First-principles data

r²SCAN with HSE06 band edges predicts that V2B3 deposited on N-terminated diamond(111) (remark: this method failed its lab check) has an electron barrier of 3.37 eV and a hole barrier of 1.93 eV.
r²SCAN+rVV10 with HSE06 band edges predicts that a cubic TiRe(100)/tetragonal CdSiAs2(101) Schottky contact (remark: this method failed a lab check: a barrier's change between two metals on one substrate) has an electron barrier of 0.75 eV and a hole barrier of 0.70 eV.